Q: What does DFT-PBE give for AuSn8Sb in C222?
A: The density of states within about 0.2 eV of the Fermi level is 0.498 states/eV per atom.

Task: estimate the revPBE result for ordered PdGe0.5Si0.5 in Pmc21 (+5.4% shear deformation between [001] and [100]).
Answer: density of states within about 0.2 eV of the Fermi level 0.287 states/eV per atom

Task: estimate the DFT-r2SCAN result for Ge3C in P-4m2 ([100] axis strained uniaxially by +2%).
Answer: density of states within about 0.2 eV of the Fermi level 0.093 states/eV per atom

Q: What does DFT-PBE give for ordered Hf0.75Ti0.25N in R-3m (+2.4% (10-10) biaxial strain, out-of-plane dimension fixed)?
A: The density of states within about 0.2 eV of the Fermi level is 0.351 states/eV per atom, the energy relative to the unstrained cell is 23.43 meV/atom and the mean in-plane stress, positive in tension is 13.44 GPa.

Task: estimate the DFT-r2SCAN result for SrFeSO2 in P4/mmm.
Answer: density of states within about 0.2 eV of the Fermi level 0.236 states/eV per atom, spin polarisation near the Fermi level -9.62 % and largest spin moment on one atom 3.183 μB

Q: What does DFT-r2SCAN give for dimolybdenum nitride in R-3m?
A: The density of states within about 0.2 eV of the Fermi level is 0.541 states/eV per atom and the mean Fermi velocity is 4.068 10⁵ m/s.

Task: estimate the DFT (LDA) result for NbNBr in Pmn21.
Answer: density of states within about 0.2 eV of the Fermi level 0.455 states/eV per atom

Q: What does DFT-PBE give for CoCu3 in Fm-3m?
A: The density of states within about 0.2 eV of the Fermi level is 1.415 states/eV per atom, the mean Fermi velocity is 1.900 10⁵ m/s, the spin polarisation near the Fermi level is -75.43 % and the largest spin moment on one atom is 1.537 μB.

Q: What does DFT (LDA) give for ordered Ta0.5Nb0.5N in C2/m (+3% (001) biaxial strain, out-of-plane dimension fixed)?
A: The density of states within about 0.2 eV of the Fermi level is 0.204 states/eV per atom.

Task: estimate the DFT-PBE result for ZnReS4 in P2/m (at 3 GPa).
Answer: density of states within about 0.2 eV of the Fermi level 0.463 states/eV per atom

Task: estimate the DFT-r2SCAN result for Fe2NiPtB4 in Pm.
Answer: density of states within about 0.2 eV of the Fermi level 0.332 states/eV per atom, spin polarisation near the Fermi level -7.30 % and largest spin moment on one atom 2.243 μB

Task: estimate the rev-vdW-DF2 result for nickel selenide in R3m.
Answer: density of states within about 0.2 eV of the Fermi level 0.548 states/eV per atom